r2SCAN+U predicts that Na2Mn3Cl8 (R-3m) (at 300 K) has a lattice thermal conductivity of 1.5 W/(m K), an isotopically pure lattice thermal conductivity of 1.5 W/(m K), a lattice thermal conductivity in 100 nm grains of 1.3 W/(m K), a lattice thermal diffusivity of 0.94 mm²/s, an isochoric heat capacity of 1.62 MJ/(m³ K) and a heat capacity weighted anharmonic linewidth percent of frequency of 4.9. r2SCAN+U predicts that BaMn2P4O14 (P-1) has a volume of 13.4 Å³ per atom. r2SCAN + SOC gives conduction electrons in Ga2Te3 (gallium(III) telluride) (I41md) (remark: The undoped crystal's own electrons and holes change the coefficient by 10 μV/K or more up to 10¹⁸ per cm³ at 900 K, and the second set's often at heavier doping and lower temperature too. Those values hang on the gap, and on giving electrons and holes the same relaxation time. r2SCAN usually makes a gap too narrow. HSE06 gives these bands a gap of 1.41 eV) a highest power factor over relaxation time (300 K) of 12 ×10¹⁰ W/(m K² s), a highest power factor over relaxation time (600 K) of 29 ×10¹⁰ W/(m K² s) and a highest power factor over relaxation time (900 K) of 39 ×10¹⁰ W/(m K² s). r2SCAN+rVV10 gives WSeS (P-6m2) (at 300 K) a lattice thermal conductivity (a) of 110 W/(m K), a lattice thermal conductivity (b) of 110 W/(m K) and a lattice thermal conductivity (c) of 1.3 W/(m K).